When Mg2In2S3Te2 (P-3m1) is calculated with LDA (VWN), the calculated smallest direct gap is 1.317 eV.
We ran EAM (force field) on the Ti-Ni compound Ti2Ni (I4/mmm) and found that its lowest optical phonon at the zone centre (negative if imaginary) is 211.9 cm⁻¹.
We ran SG4 on lithium strontium phosphide (LiSrP) (P-6m2) (-2.4% isotropic strain within the (11-20) plane) and found that its energy relative to the unstrained cell is 9.320 meV/atom and its mean in-plane stress, positive in tension is -2.857 GPa.
We ran r²SCAN on PtMn (P4/mmm) (+2.25% biaxial strain in the (110) plane, other dimensions held) and found that its magnetic moment is 0.00 μB/atom.
We ran r²SCAN on magnesium orthogermanate (Mg2GeO4) (Fd-3m) (+3.6% uniaxial strain parallel to [001]) and found that its energy relative to the unstrained cell is 8.565 meV/atom and its uniaxial stress, positive in tension is 7.914 GPa.
When lanthanum indium fluoride (LaInF6) (R-3) is calculated with GGA-PBEsol, the bulk modulus is 22 GPa.
When LiInTe2 (P-3m1) (-0.75% uniaxial strain along [11-20]) is calculated with r²SCAN, the volume is 27.3 Å³/atom.
We ran DFT-LDA on SrSn4Se2S3 (Imm2) (remark: doubtful: it includes the strain energy of another functional's geometry) and found that its energy of mixing from SrSn4Se5 and SrSn4S5 in the Immm structure is 6.448 meV/atom.
We ran HSE on titanium platinum silicide (TiPt6Si4) (P-6m2) and found that its calculated band gap is 0.00 eV.
When Ge3Si5 (P-43m) is calculated with GFN1-xTB (tight binding), the volume is 22.8 Å³/atom.
We ran r2SCAN+SOC on molybdenum ruthenium silicide (MoRu5Si4) (P4/mmm) (remark: doubtful: it includes the strain energy of another functional's geometry) and found that its formation energy is -0.55 eV/atom.
When lutetium indium vanadium oxide (LuInV2O8) (I-4m2) is calculated with B3LYP+SOC, the calculated band gap is 4.39 eV.